{"formula": "amorphous InGaZnO₄ generated with a cooling rate of 3 K/ps", "case": "Zn atom (bonded to 4 O at 1.91 to 2.01 Å) (the lower in coupling of 2 such), defect-free, melt-quenched sample 8", "xc": "r2SCAN with semicore states", "remark": "such values missed their lab check; a learned potential made the glass", "quadrupole coupling C_Q of ⁶⁷Zn [MHz]": -18.9}